interstitially incorporated O close to where the SiO<sub>2</sub> film meets the 4H-SiC(11-20) substrate, 1.7 Å into the 4H-SiC from interface 2, bonded to 3 Si at charge +2, bonded to 1 C + 1 Si at charge -2 by TASK (remark: one site in one model; shallow levels aren't counted; includes a wider rearrangement of the stack; the defect moves or rebonds away from this site) -> thermodynamically stable charge state with E<sub>F</sub> at the 4H-SiC valence band maximum 2 e, stable charge state at the CBM of 4H-SiC -2 e